Simulation summary

Bi2S3 (bismuth trisulfide), atomically thin sheet
functional: r2SCAN
ionization energy: 6.65 eV

AsScSe2Te, atomically thin sheet, in the unit cell of ScSbSe2Te
functional: PW91
remark: doubtful
ionization energy: 5.06 eV

BiSbSnTe4, atomically thin sheet
functional: PBE
ionization energy: 5.13 eV

TiO2 (titania), atomically thin sheet
functional: r2SCAN
ionization energy: 8.69 eV